| Compound | Symmetry | Case | Theory | Remark | Result |
|---|---|---|---|---|---|
| Co(Me-amd)2/H2O2 thermal ALD of Co on Co(0001) | - | doses: 10 Pa for 2 s then 100 Pa for 10 s, with 5 s purges, Me-amd: N,N'-dimethylacetamidinate | a mean-field microkinetic model on optB88-vdW//rev-vdW-DF2 (worse than guessing on published processes) | this model missed its lab check; the model has no sink for the precursor's carbon, so any that stays limits growth; no sign that the precursor is stable; saturation is unsure, as dense layers rebuild the surface | T_max of the ALD window (temperature scan from 50 to 400 °C) 400 °C |
| nitrogen-doped polar orthorhombic HfO2 (space group Pca2_1), N on 3.12% of anion sites, compensating V_O on 1.56% of O sites | - | (111)-oriented film under -2% in-plane biaxial strain, Hf32O61N2 cell, homogeneous switching through the tetragonal structure | PBEsol | the same calculation in r2SCAN+rVV10 missed its lab check; the tetragonal structure is distorted; real films switch at far lower fields | intrinsic E_c from the steepest slope of the path (forward) 13.9 MV/cm; homogeneous-switching coercive field from the path's steepest slope, backward 9.0 MV/cm |
| c-BN | - | Sb diffusing interstitially, path: the lowest for long-range travel, charge -1 | r2SCAN | a rival form or path lies close; not checked against measurements | diffusion barrier at -1.5% volume change under isotropic (hydrostatic) strain 5.903 eV; diffusion barrier at +1.5% volume change under isotropic (hydrostatic) strain 5.487 eV; migration energy at -2% biaxial strain in the (001) plane for the most favorable orientation 6.416 eV; migration energy at +2% biaxial strain in the (001) plane for the most favorable orientation 5.188 eV; activation energy for migration in the most favorable orientation, uniaxially stressed along [110] to -1% strain 5.861 eV; activation energy for migration in the most favorable orientation, uniaxially stressed along [110] to +1% strain 5.627 eV |
| transition structure of the aqueous acid hydrolysis (H3O⁺) of Ge-Si in the GeH(SiH3)2-SiH3 model cluster of SiGe | - | 3 further explicit waters, etchant at 1 mol/L, direct path with no adduct; at this point: Ge-O forms, Ge-Si breaks and 2 H transfers | ωB97M-V/SMD//B3LYP-D4 | - | Wiberg bond index (WBI) for the Ge-Si bond to the departing group 0.48; IAO net charge q(Ge) of the central atom 0.13 e; IAO charge on the leaving Si 0.43 e; Ge-O Wiberg bond order (forming bond) 0.13 |
| gas-phase ion-pair formation e⁻ + InMe2Ph → InMe2⁺ + Ph⁻ + e⁻ | - | - | CCSD(T)//ωB97X-D3(BJ) | not checked against measurements | thermodynamic energy threshold E_thr at 0 K 8.00 eV |
| GaP | - | P-vacancy-assisted migration of P-site Se, path: the lowest for long-range travel, charge -2 | PBEsol | a rival form or path lies close; not checked against measurements | migration volume ΔV_m = ∂E_m/∂P -0.2 Å³; strain derivative of the migration barrier for biaxial strain in the (001) plane (tensile positive), minimum over orientations -15 meV/%; rate of change of the diffusion barrier with equibiaxial tensile strain in the (001) plane, highest value over orientations 17 meV/%; lower limit over orientations of the slope of hopping barrier versus tensile strain, uniaxial loading along [110] -94 meV/%; largest (most positive) strain coefficient of the migration energy among orientations, under uniaxial tension along [110] 111 meV/% |
| reaction Ru(Me-amd)* → Ru* + Me-amd* on Al/Ru-terminated RuAl(110) | - | Me-amd: N,N'-dimethylacetamidinate | rev-vdW-DF2 | - | ruthenium-nitrogen distance in the activated complex (bond being broken) 2.63 Å; ν‡ (magnitude of the imaginary frequency, fixed slab) 95 cm-1; Bader charge on the adsorbate in the transition state (net) -1.26 e; ZPE correction to E_a,fwd 0.00 eV |
| ordered Hf0.5Zr0.5O2 | Pc, monoclinic | La_Zr–N_O pair, atomically ordered alloy, global-minimum geometry for each charge state q | HSE06 | the supercell may bias an open shell's anisotropy; its two charges lie on unlike sites or axes; a charge isn't stable at this strain; not checked against measurements | ε(+1/0) − E_VBM at ΔV/V = -1.5% (hydrostatic) 1.834 eV; CTL (+1/0) referenced to the valence band edge at -1% strain, uniaxial loading along [100] 1.882 eV |
| a 4-layer stack of MoSe2 in AbA CaC AbA BaB stacking | - | sites lettered from the bottom, anions in capitals | rev-vdW-DF2 | not checked against measurements; sensitive to the choice of valence shells | interlayer binding energy E_b per interface 22.73 meV Å⁻² |
| amorphous 1:2:1 indium-gallium-zinc oxide | - | hydroxyl's H at an O vacancy holding two H (charge +2) | HSE06 on r²SCAN geometries | such values missed their lab check, which had only other elements; a learned potential made the glass; some sites include a lasting rearrangement of the glass | ²H C_Q magnitude (mean of 8 sites) 0.230 MHz; min. absolute ²H QCC (C_Q, 8 sites) 0.137 MHz; ²H quadrupole coupling e²qQ/h (C_Q), largest magnitude among 8 sites 0.307 MHz; standard deviation (1σ) of the magnitude of the ²H quadrupolar coupling constant C_Q over 8 sites 0.058 MHz |
| H interstitial near the interfaces of ZrO2 on SiO2 on Si(001) | - | 4.9 Å into the amorphous ZrO2 from interface 2, the first interface of SiO2 with ZrO2, bonded to 1 O at charge +1, bonded to 3 Zr at charge -1, Fermi level at the VBM of Si, against H2 molecules | r2SCAN | one site in one model; not checked against measurements | E_f (q = +1) 0.49 eV; E_f (q = -1) 0.48 eV |
| indium zinc oxide (amorphous, 1 In per 2 Zn) | - | O atom (bonded to 2 In and 2 Zn; 3.64 Å from the defect) at interstitial H (charge -1; as a hydroxyl; nearest metals Zn at 2.2 Å, Zn at 2.2 Å, Zn at 2.6 Å, In at 2.7 Å and In at 2.9 Å) | LAK on r²SCAN geometries | such values missed their lab check; a learned potential made the glass; it may ionize in a larger cell; metals trap two of the electrons, and in HSE06 such forms are almost never as stable as charge +1 | oxygen-17 quadrupolar coupling C_Q 2.51 MHz |